Calculated properties

Ti2Pt2Pd (P4/mbm, No. 127), H_i^{×}, 30-atom cell by rMS-RPBEl => density of states within about 0.4 eV of the Fermi level 0.621 states/eV per atom
B8 AlAs, Ge_As, 1 in 36 by DFT (r2SCAN) => density of states within about 0.4 eV of the Fermi level 0.211 states/eV per atom
Ta3Mo5 (Cmmm, No. 65), Mo_Ta^{×} (site 2 of 2), 32-atom cell by r²SCAN+SOC => density of states within about 0.4 eV of the Fermi level 0.519 states/eV per atom
VW2GeSi5 (I4mm) by HSEsol => density of states within about 0.4 eV of the Fermi level 0.204 states/eV per atom
Fe5Al (C2/m, No. 12), Pt_Fe (next to 8 Fe), 1 in 20 by r²SCAN+rVV10 => density of states within about 0.4 eV of the Fermi level 0.565 states/eV per atom, spin polarisation near the Fermi level -39.96 %, net spin moment of the cell 49.99 μB, largest spin moment on one atom 2.863 μB
Zr2ZnIn (P4/mmm, No. 123), In_Zn^{×}, 32-atom cell by DFT (r2SCAN) => density of states within about 0.4 eV of the Fermi level 0.753 states/eV per atom
ScTe3, sheet by DFT-PBEsol => density of states within about 0.4 eV of the Fermi level 0.283 states/eV per atom
CoPdGe2Si2 (R3m, No. 160), In_Si (4-fold site), 1 in 8 by r²SCAN+SOC => density of states within about 0.4 eV of the Fermi level 0.299 states/eV per atom